{"formula": "polar orthorhombic (Pca21) Hf0.5Zr0.5O2 with Sr on 3.12% of the cation sites and compensating vacancies on 1.56% of the O sites", "case": "clamped to the polar phase's (001) plane at 0% biaxial strain, in its own lowest orientation, one quasi-random Zr16Hf15SrO63 cell", "xc": "r2SCAN+rVV10", "effective coordination number of Sr": 6.3, "average length of bonds to Sr [Å]": 2.440, "effective coordination number of Hf": 6.7, "average length of bonds to Hf [Å]": 2.129, "effective coordination number of Zr": 6.6, "average length of bonds to Zr [Å]": 2.143}
{"formula": "Sr-substituted polar orthorhombic ZrO2 with Sr on 6.25% of cation sites and 3.12% of the O sites vacant to compensate it", "case": "in-plane lattice fixed to the polar phase's (111) plane at +2% biaxial strain, most stable orientation of this phase, one Zr30Sr2O62 special quasirandom structure", "xc": "r2SCAN+rVV10", "remark": "the best-oriented polar phase is strongly distorted", "effective coordination number of Sr": 6.9, "average length of bonds to Sr [Å]": 2.501, "effective coordination number of Zr": 6.4, "average length of bonds to Zr [Å]": 2.142, "effective coordination number of O": 3.2, "average length of bonds to O [Å]": 2.147}
{"formula": "perovskite CaTiO3 with 4 Sr for Ca and 4 Zr for Ti in 8 formula units", "case": "one quasi-random cell, stress-free, space group P1", "xc": "r2SCAN+rVV10", "remark": "not checked against measurements", "effective coordination number of Sr": 9.3, "maximum strontium offset with respect to its site in the ideal structure [Å]": 0.24, "mean Ti–X distance (X = bonded atom) [Å]": 1.942, "minimum Ti bond distance d_min [Å]": 1.809, "effective coordination number of Ti": 5.3, "maximum titanium offset with respect to its site in the ideal structure [Å]": 0.22}